formula, space group, case, theory, result
FeGe₂Mn, P4/mmm, at the lattice parameters of MnFeSi₂, DFT (PBEsol), polycrystalline longitudinal elastic wave velocity v_l 7.114 km/s; S-wave velocity of the polycrystalline material 3.415 km/s; θ_D^el 523.9 K
CoGeO3, R32, spins alternating (10-10) planes, DFT (PBEsol), magnetic moment per atom 0.00 μB per atom
ordered In₀.₂₅Al₀.₇₅P₀.₇₅As₀.₂₅, P3m1, -, HSE06 hybrid DFT, calculated E_g 2.17 eV
Fe7Pt, Cmmm, +1% biaxial strain in the (010) plane, DFT (PBEsol), density of electronic states g(E) within roughly 0.2 eV on either side of the Fermi level 0.972 states/eV per atom; spin polarization near the Fermi level 12.41 %; highest spin moment of any atom 2.603 Bohr magnetons; mean in-plane stress (negative in compression) 3.790 GPa